In$_{3}$AsSb$_{2}$ (space group C2/m, #12), Sn-on-Sb substitution (next to 5 In and 1 Sb), 1/8 substitution; DFT (r2SCAN); DOS near E$_{F}$ (about ±0.4 eV): 0.372 states/eV per atom
ZrCd$_{3}$ (space group Pm$\bar{3}$m, #221), neutral Cd vacancy defect, 32-atom host supercell, Cd-rich regime; r2SCAN+D3(BJ)-ATM; E$_{form}$: 1.9 eV
MoTlOCl4 (space group C2), sheet, 2 layers; hybrid DFT (HSE06); calculated electronic band gap: 1.9 eV
2H-NbSe$_{2}$, neutral Nb vacancy defect, 24-atom host supercell, Se-rich regime; DFT (LDA) (remark: doubtful: it includes the strain energy of another functional's geometry); E$_{form}$: 1.9 eV
Ni3Ga (space group Pm-3m); SevenNet-l3i5 (machine-learned potential); average volume per atom: 11 Å³/atom
Zr$_{4}$CuAs (space group P4/mcc, #124), Au-on-Cu substitution, 1/4 substitution; hybrid DFT (HSE06); DOS near E$_{F}$ (about ±0.4 eV): 0.661 states/eV per atom
HfZr2CN2 (space group I4/mmm), O substituting for C, 1 in 5; LAK (remark: doubtful: it includes the strain energy of another functional's geometry); substitutional energy: -2.9 eV
TiMo$_{2}$S$_{3}$Se$_{3}$ (space group Cm, #8), Bi-on-S substitution (next to 1 Mo and 2 Ti), 1/9 substitution; r2SCAN+D3(BJ); unit cell dimension a: 12.90 Å; unit-cell parameter b: 3.277 Å; unit-cell parameter c: 9.957 Å; avg. dopant–NN distance (3 neighbors): 3.049 Å; relative change in volume per atom: 1.918 %
Fe5Si (space group P4/mmm); hybrid DFT (HSE06); calculated electronic band gap: 0.0 eV
Pd$_{8}$In, (110)-oriented film, ~12 Å slab cut parallel to {100} of the cubic parent structure, with Pt occupying the outermost Pd sites; hybrid DFT (HSE06) (remark: doubtful); DOS near E$_{F}$ (about ±0.2 eV): 0.823 states/eV per atom
MgScNiCu (space group F$\bar{4}$3m, #216), (110) surface plane, 4.4 Å slab; DFT-PBEsol; DOS near E$_{F}$ (about ±0.2 eV): 0.912 states/eV per atom
ordered Hf$_{0.75}$Zr$_{0.25}$S$_{1.5}$Se$_{0.5}$ (space group P3m1, #156), neutral S vacancy defect (site 5 of 6), 36-site supercell, all Δμ = 0 relative to the elemental phases; r2SCAN+rVV10 (remark: doubtful: it includes the strain energy of another functional's geometry); E$_{form}$: 4.7 eV
ordered HfSnS$_{2.5}$Se$_{1.5}$ (space group P3m1, #156), neutral S vacancy defect (site 5 of 5), periodic cell with 48 atoms; DFT (LDA) (remark: doubtful: the moment doesn't fit the electron count, so bands are partly filled on this k-mesh); total spin moment per cell: 1.27 μB; largest local magnetic moment (spin contribution): 0.177 μB
CaCu$_{4}$Zn$_{4}$ (space group I4/m, #87), (101) surface plane, 7.6 Å slab; DFT-PBEsol; work function Φ: 4.1 eV
ZrAgZn$_{2}$ (space group Fm$\bar{3}$m, #225), (110) surface plane, 11.3 Å slab; DFT-PBEsol; surface energy σ: 1.5 J m⁻²
Pt$_{2}$Pd$_{5}$Al (space group Pbam, #55), neutral Pd vacancy defect (site 3 of 3), periodic cell with 32 atoms; DFT (r2SCAN); average outward movement of the atoms coordinating the defect site: -0.048 Å; maximum host-atom displacement: 0.144 Å
ordered Cd$_{0.75}$Zn$_{0.25}$Te (space group Pmc2$_{1}$, #26), (010) surface plane, 15.6 Å slab; r2SCAN+rVV10; IP: 5.5 eV
PdNi$_{2}$ (space group P$\bar{3}$m1, #164), (10$\bar{1}$0) surface plane, 4.5 Å slab; PBEsol+DMFT; largest long-lived d-shell local moment in the paramagnetic state: 0.776 μB; largest instantaneous d-shell moment m$_{inst}$: 1.054 μB; QP mass enhancement: 4.178
Pd5PtPb14 (space group I4mm); PET-OMAD-S (machine-learned potential); Debye temperature (elastic): 116.8 K
ordered AlP$_{0.75}$As$_{0.25}$ (space group P3m1, #156); DFT-PBEsol; second-order elastic constant C$_{13}$: 43.24 GPa; second-order elastic constant C$_{33}$: 165.1 GPa; second-order elastic constant C$_{44}$: 34.35 GPa; Poisson's ratio (Voigt–Reuss–Hill average): 0.282; Vickers hardness H$_{V}$ from an empirical formula: 6.397 GPa; aggregate compressional wave velocity V$_{P}$: 7.161 km s⁻¹
Ta$_{2}$TiO$_{6}$ (space group P4$_{2}$/mnm, #136), (001) surface plane, 17.8 Å slab; DFT (r2SCAN); DOS near E$_{F}$ (about ±0.2 eV): 0.239 states/eV per atom; spin polarisation of the electronic states near the Fermi level: 78.23 %; largest local magnetic moment (spin contribution): 0.801 μB
IrAl$_{3}$ (space group P6$_{3}$/mmc, #194), Hf-on-Ir substitution, 25% Hf doping; DFT (LDA); DOS near E$_{F}$ (about ±0.4 eV): 0.289 states/eV per atom
ordered Hf$_{0.5}$Zr$_{0.25}$Ti$_{0.25}$N (space group P4mm, #99), C-on-N substitution (next to 1 Hf, 1 Ti and 4 Zr), 1/16 substitution; DFT (r2SCAN); substitutional energy: 1.5 eV
CaLaFeSnO$_{6}$ (space group Pc, #7); PBEsol+DMFT (remark: not the ground state); largest long-lived d-shell local moment in the paramagnetic state: 4.699 μB; largest instantaneous d-shell moment m$_{inst}$: 4.727 μB
KGdTe$_{2}$ (space group R$\bar{3}$m, #166), (11$\bar{2}$0) surface plane, 8.9 Å slab; DFT-PBEsol; mean nearest-neighbor separation: 3.092 Å; slab thickness between the outermost nuclei: 7.010 Å; closest atom–atom distance: 2.934 Å
ordered HgS$_{0.4}$Te$_{0.6}$ (space group I$\bar{4}$m2, #119); Stillinger-Weber (force field) (remark: without LO-TO splitting); maximum zone-center phonon frequency (no LO-TO splitting): 329 cm^-1
TiMo$_{2}$Ge$_{6}$ (space group C222, #21); DFT (LDA); DOS near E$_{F}$ (about ±0.4 eV): 0.423 states/eV per atom
NbNi$_{7}$ (space group P$\bar{6}$m2, #187), Au-on-Ni substitution (site 3 of 3), 1/21 substitution; hybrid DFT (HSE06); DOS near E$_{F}$ (about ±0.4 eV): 0.586 states/eV per atom
Ba2PdCu3Sb4 (space group P-4m2), neutral Sb vacancy (site 1 of 3), 30-atom cell; DFT (r2SCAN); average outward movement of the atoms coordinating the defect site: 0.153 Å; maximum host-atom displacement: 0.167 Å
Sr$_{2}$ZrTaO$_{6}$ (space group Fm$\bar{3}$m, #225); DFT (r2SCAN); average volume per atom: 14 Å³/atom
PbSn$_{2}$S$_{3}$ (space group P$\bar{3}$m1, #164), (11$\bar{2}$0) surface plane, 4.1 Å slab; DFT-PBEsol; CBM depth below vacuum: 3.4 eV
Ce$_{2}$Pd$_{2}$Cd (space group P4/mbm, #127), (100) surface plane, 11.5 Å slab; SevenNet-0 (machine-learned potential); surface energy σ: 0.9 J m⁻²